First-principles data

| Compound | Symmetry | Case | Method | Remark | Result |
|---|---|---|---|---|---|
| monolayer AgAlP2Se6 with a CuInP2S6-type structure | - | relaxed from a polar start, dipole pointing up | DFT (PBEsol) | not checked against measurements; it has no polar well | lattice constant a 6.299 Å; thickness between the outermost atomic planes 3.40 Å; electrostatic potential difference (top vacuum minus bottom vacuum) 0.000 V |
| pristine tungsten (110) surface | - | one impact of a neutral 75 eV Ar atom, incident along the normal, on a line that passes 0.87 Å from W at the top and 0.84 Å from W 2.1 Å below the top, slab at 0 K, at the moment of the greatest force on the projectile | PBEsol on r2SCAN geometries | not checked against measurements; one trajectory, not a mean | relative potential energy (reference: substrate at rest, projectile far from the surface) 38.62 eV |
| gas-phase reaction CrO2Cl2 + N2H4 → CrO2(NH2NH)Cl + HCl | - | - | ωB97X-D3(BJ) | - | singlet TS entropy relative to isolated reactants (T = 298 K, p = 1 bar) -180.2 J/(mol K); vibrational zero-point component of Δ‡H on the singlet PES referenced to the separated reactants 4.0 kJ/mol |
| substitutional Mg on the W site in amorphous WSi2 | - | mean over sites | DFT (r2SCAN) | not checked against measurements; a learned potential made the glass; other atoms move most in some hops; sites were chosen for an easy hop of the host's atom | migration barrier into a neighboring W vacancy 0.83 eV |
| HfZrO4 (hafnium zirconate) | Pc | La on the Zr site adjacent to Al on the Hf site, polar orthorhombic phase, Hf and Zr in alternate (001) planes, charge -1, spin 1/2, about C1 symmetry, nucleus: La with 8 O at 2.32 to 2.75 Å, part of the defect, 2.5 Å from the atom with the most spin | r2SCAN on HSE06 geometries | this charge is never the stable one; the isotropic part lacks core polarization | ¹³⁹La isotropic hyperfine coupling constant 47.1 MHz; anisotropic ¹³⁹La hyperfine coupling constant b (A∥ = a + 2b) 19.1 MHz |
| β-trisilicon tetranitride | - | Re on the Si site, charge +1, spin 1, about Cs symmetry, nucleus: N with 2 Si at 1.76 Å and 1 Re at 1.94 Å, 1.94 Å from the atom with the most spin | r2SCAN on HSE06 geometries | in a test radical the isotropic part was over 25% off the all-electron value | ¹⁴N isotropic hyperfine coupling constant 0.83 MHz; dipolar hyperfine coupling T of ¹⁴N (A∥ = A_iso + 2T) 2.40 MHz |
| Ta2N (tantalum heminitride) | P-31m | P in an interstitial position, most stable site, P takes a site of N and pushes that atom out, P next to 6 Ta, host N displaced off the lattice sites | DFT (r2SCAN) | - | P Bader charge -1.68 e; volume of the P atom's Bader basin 15.9 Å3 |
| Ba-doped tetragonal (P42/nmc) HfO2 with Ba on 6.25% of cation sites and compensating vacancies on 3.12% of O sites | - | clamped to the polar phase's (001) plane at +2% biaxial strain, in its own lowest orientation, one quasi-random Hf30Ba2O62 cell | r2SCAN+rVV10 | the tetragonal cell is distorted, and is tetragonal only on average | mean bond length at Ba sites 2.637 Å |
| a-Zn2SiO4 | - | reaction Zn-O + HCl → Zn-Cl + H-O of one molecule with one Zn-O bond, at one 1.92 Å bond picked for a low transition state and for a low product, with the attacked Zn bonded to 4 O, and the leaving O to 1 Si and 2 Zn at angles of 94° and 153° to the bond, before the molecule comes | r2SCAN+rVV10 | a learned potential made the glass | q_Bader(attacked Zn) 1.35 e; net atomic charge of the leaving O from Bader analysis -1.49 e |
| AlH* → Al* + H* on Al-terminated Ni2Al3(10-11) | - | - | harmonic transition-state theory on RPBE//rev-vdW-DF2 | - | log10 of the forward rate constant in s⁻¹ at 200 °C 7.6; log10 of the forward rate constant in s⁻¹ at 300 °C 8.6; log10 of the forward rate constant in s⁻¹ at 400 °C 9.2; log10(k_rev/s⁻¹) at 300 °C, per site at unit coverages 6.8 |
| non-crystalline In-Ga oxide of metal composition In:Ga = 3:1 | - | O atom (bonded to 3 In and 1 Ga; to 3 In without the defect; 3.35 Å from the defect) at interstitial H (charge -1; as a hydroxyl; nearest metals In at 2.6 Å, In at 2.6 Å, In at 2.9 Å, In at 3.2 Å and In at 3.5 Å) | DFT (r2SCAN) | not checked against measurements; a learned potential made the glass; metals trap two of the electrons, and in HSE06 such forms are almost never as stable as charge +1; without the cell's charged background, about 0.2 eV higher per unit of positive charge; with the core hole its sign may differ | O 1s binding energy shift in the initial-state approximation, relative to the O mean in the pristine film 0.42 eV; initial-state O 1s core-level binding energy shift relative to the same atom in the defect-free structure 0.30 eV |
| bare rutile SnO2(110) | - | ordered monolayer of the sulfonic acid C4H10O3S (R-SO3H → RSO3* + H*, R = butyl, H* on a surface anion), 2.33 molecules per nm², 1 per cell | optB88-vdW on rev-vdW-DF2 geometries | this kind of calculation missed its lab check; sensitive to the slab's thickness; such changes were mostly too negative | vacuum level shift ΔE_vac on coating, excluding band bending -1.97 eV |